First-principles data

CW (space group #187), freestanding 0.46-nm-diameter nanowire oriented along the [101̄0] direction, 8 atoms per repeat, as W4C4 by RPBE on rescaled r²SCAN geometries (remark: partly reconstructed from the ideal cut) => broadened density of states at the Fermi level (EF in the band gap) 0.0008 states/(eV atom)
Si₂W (space group #139), freestanding 1.06-nm-diameter nanowire oriented along the [100] direction, 21 atoms per repeat, as W7Si14 by PBEsol on rescaled r²SCAN geometries (remark: functionals differ widely on its moments; its moments gain little, and may vanish with more k-points) => DOS at EF 0.707 states/(eV atom)
Ru (space group P63/mmc), randomly placed interstitial B atoms, 6.2 per 100 lattice sites by PBEsol => DOS at EF 0.78 states/(eV atom)
SiTi (space group #62), freestanding 0.59-nm-diameter nanowire oriented along the [100] direction, 12 atoms per repeat, as Ti6Si6 by r²SCAN (remark: partly reconstructed from the ideal cut; magnetic here, unlike the bulk, perhaps spuriously) => broadened density of states at the Fermi level (EF in the band gap) 0.0022 states/(eV atom)
Mo (space group #229), freestanding 0.63 nm thick membrane with (100) surface orientation, made, 4 atomic layers by r²SCAN (remark: magnetic here, unlike the bulk, perhaps spuriously; functionals differ widely on its moments) => DOS at EF 1.01 states/(eV atom)
Ir (space group #225), random distribution of interstitial nitrogen, 2.9 per 100 lattice sites by r²SCAN on PBEsol geometries => DOS at EF 0.86 states/(eV atom)
RuAl (space group Pm-3m), free-standing 0.44 nm diameter [111] nanowire, 6 atoms per repeat, as Al3Ru3 by RPBE on rescaled r²SCAN geometries => DOS at EF 0.660 states/(eV atom)
CoSi (space group P213), free-standing 1.1 nm thick (100) film, 20 atomic layers, both faces Co/Si-terminated and cut 0.87 Å above the next Co/Si layer, with 5.2 O atoms/nm² adsorbed in an ordered layer on the top face by r²SCAN (remark: magnetic here, unlike the bulk, perhaps spuriously) => density of states at the Fermi energy per conductor atom 0.286 states/(eV atom)
Ag (space group #225), freestanding 0.71 nm thick membrane with (111) surface orientation, made, 3 atomic layers by PBEsol + non-self-consistent spin-orbit coupling on rescaled r²SCAN geometries => DOS at EF 0.292 states/(eV atom)
AsNb (space group #109), freestanding 0.59 nm thick membrane with (001) surface orientation, made, 4 atomic layers, unlike faces with the top one Nb-terminated, with 8.3 N atoms/nm² adsorbed in an ordered layer on the top face by r²SCAN => density of states at the Fermi energy per conductor atom 1.09 states/(eV atom)
NiSi₂ (space group #225), randomly distributed Si vacancies, 5.8 per 100 lattice sites, or 9% of the Si sites by LDA on PBEsol geometries => DOS at EF 0.24 states/(eV atom)
SiZr (space group #63), randomly distributed Si vacancies, 6.2 per 100 lattice sites, or 12% of the Si sites by PBEsol => DOS at EF 0.56 states/(eV atom)
amorphous Cu₂₀Si₈₀ (a-Cu₂₀Si₈₀), melt-quenched by LDA on PBEsol geometries (remark: not fully relaxed; a learned potential made the glass) => DOS at EF 0.19 states/(eV atom)
PTa (space group #109), freestanding 0.92-nm-diameter nanowire oriented along the [110] direction, 20 atoms per repeat, as Ta10P10 by PBEsol + non-self-consistent spin-orbit coupling on rescaled r²SCAN geometries => DOS at EF 0.568 states/(eV atom)
Cu (space group #225), freestanding 1.39 nm thick membrane with (110) surface orientation, made, 11 atomic layers by RPBE on rescaled r²SCAN geometries => DOS at EF 0.291 states/(eV atom)
Pd₂Si (space group #189), randomly distributed Pd vacancies, 5.8 per 100 lattice sites, or 9% of the Pd sites by LDA on PBEsol geometries (remark: a cell changed shape, which a film might not allow) => DOS at EF 0.21 states/(eV atom)
AlRh (space group #221), random distribution of interstitial nitrogen, 11.8 per 100 lattice sites by PBEsol (remark: a cell changed shape, which a film might not allow; not fully relaxed) => DOS at EF 0.33 states/(eV atom)
Si₂V (space group #180), random distribution of interstitial oxygen, 3.2 per 100 lattice sites by LDA on PBEsol geometries (remark: the interstitials may not be on their most stable site) => DOS at EF 0.57 states/(eV atom)
Al₃Sc (space group #221), freestanding 3.07 nm thick membrane with (111) surface orientation, made, 13 atomic layers, with 3.5 N atoms/nm² adsorbed in an ordered layer on the top face by r²SCAN => density of states at the Fermi energy per conductor atom 0.306 states/(eV atom)
Rh (space group #225), freestanding 3.04 nm thick membrane with (100) surface orientation, made, 16 atomic layers by PBEsol + non-self-consistent spin-orbit coupling on rescaled r²SCAN geometries => DOS at EF 1.36 states/(eV atom)
Nb (space group #229), freestanding 2.35 nm thick membrane with (110) surface orientation, made, 10 atomic layers by r²SCAN => DOS at EF 1.38 states/(eV atom)
amorphous CaSi, melt-quenched by PBEsol (remark: a learned potential made the glass) => DOS at EF 0.33 states/(eV atom), energy above the Cmcm crystal 0.205 eV/atom
Ta (space group #229), freestanding 1.17 nm thick membrane with (110) surface orientation, made, 5 atomic layers, with 6.5 N atoms/nm² adsorbed in an ordered layer on the top face by RPBE on rescaled r²SCAN geometries => density of states at the Fermi energy per conductor atom 1.27 states/(eV atom)
TiN (space group Fm-3m), randomly placed Si atoms on Ti sites, 5.8 per 100 lattice sites, or 12% of the Ti sites by r²SCAN on PBEsol geometries => DOS at EF 0.38 states/(eV atom)
AlPt (space group #198), freestanding 0.56 nm thick membrane with (111) surface orientation, made, 8 atomic layers, unlike faces with the top one Pt-terminated and cut 0.87 Å above the next Al layer by PBEsol on rescaled r²SCAN geometries => DOS at EF 0.392 states/(eV atom)
TaC (space group Fm-3m), randomly placed Mo atoms on Ta sites, 2.9 per 100 lattice sites, or 6% of the Ta sites by PBEsol => DOS at EF 0.32 states/(eV atom)
Si₂Ta (space group #180), randomly distributed Si vacancies, 3.2 per 100 lattice sites, or 5% of the Si sites by r²SCAN on PBEsol geometries => DOS at EF 0.29 states/(eV atom)
amorphous Cu65C35, melt-quenched by r²SCAN on PBEsol geometries (remark: some light atoms bonded to each other; not fully relaxed; a learned potential made the glass) => DOS at EF 0.19 states/(eV atom)
HfN (space group #225), random substitution of hafnium by titanium, 2.9 per 100 lattice sites, or 6% of the Hf sites by LDA on PBEsol geometries => DOS at EF 0.31 states/(eV atom)
TaN (space group P-6m2), free-standing 0.73 nm thick (11-20) film, 5 atomic layers by r²SCAN (remark: magnetic here, unlike the bulk, perhaps spuriously; functionals differ widely on its moments) => DOS at EF 0.322 states/(eV atom)
W (space group Im-3m), randomly placed interstitial O atoms, 12.0 per 100 lattice sites by r²SCAN on PBEsol geometries (remark: not fully relaxed) => DOS at EF 0.45 states/(eV atom)
AsTa (space group #109), freestanding 1.01-nm-diameter nanowire oriented along the [100] direction, 16 atoms per repeat, as Ta8As8 by r²SCAN (remark: partly reconstructed from the ideal cut) => DOS at EF 0.526 states/(eV atom)